{"compound": "Sr2KO6I", "space_group": "R-3", "system": "(11-20)-plane biaxial strain: +0.75%", "method": "DFT-r2SCAN", "remark": "without LO-TO splitting", "top optical phonon [cm-1]": 711}
{"compound": "AlGa2AsSb2", "space_group": "P3m1", "system": "uniaxial [0001] strain of +1.5%", "method": "PET-OMat-S (machine-learned potential)", "energy relative to the unstrained cell [meV/atom]": 1.857, "uniaxial stress, positive in tension [GPa]": 1.409}
{"compound": "Bi2Au6In3Sb", "space_group": "P1", "method": "DFT-HSE06", "calculated band gap [eV]": 0.0}
{"compound": "LaInCN2O2", "space_group": "P3m1", "method": "DFT-r2SCAN", "volume [Å³/atom]": 15}
{"compound": "NiIrSi4", "space_group": "R-3m", "method": "TPSS", "volume [Å³/atom]": 14}
{"compound": "AlB2PAs2", "space_group": "Imm2", "system": "uniaxial [010] strain of +3.6%", "method": "DFT-r2SCAN", "remark": "without LO-TO splitting", "top optical phonon [cm-1]": 651}
{"compound": "ordered Mg0.75Cd0.25O", "space_group": "P-6m2", "system": "lattice fixed to that of Mg3ZnO4", "method": "DFT-HSE06", "mean distance to the nearest neighbour [Å]": 1.997, "mean distance from the Cd site to its 5 nearest neighbours [Å]": 2.108}
{"compound": "BaSrAsCl", "space_group": "R3m", "method": "PET-OMat-S (machine-learned potential)", "lowest optical phonon at the zone centre (negative if imaginary) [cm⁻¹]": 69.68}
{"compound": "Ag5Pd", "space_group": "Cmmm", "system": "(100)-plane biaxial strain: +1.6%", "method": "PET-MAD-S 1.6 (machine-learned potential)", "remark": "without LO-TO splitting", "top optical phonon [cm-1]": 161}
{"compound": "NbWMo2", "space_group": "P4/mmm", "method": "DFT-PBEsol", "bulk modulus [GPa]": 268}
{"compound": "ordered Ga0.5Al0.5N", "space_group": "R3m", "method": "DFT-HSE06", "calculated band gap [eV]": 3.9}
{"compound": "ordered In0.5Ga0.5Se", "space_group": "P3m1", "system": "P = 1.5 GPa", "method": "HSE06+D3", "lattice constant a [Å]": 3.849, "lattice constant c [Å]": 16.14, "density [g/cm³]": 5.494, "mean distance to the nearest neighbour [Å]": 2.537, "shortest distance from Ga to its first shell of neighbours [Å]": 2.480, "longest distance from Ga to its first shell of neighbours [Å]": 2.604}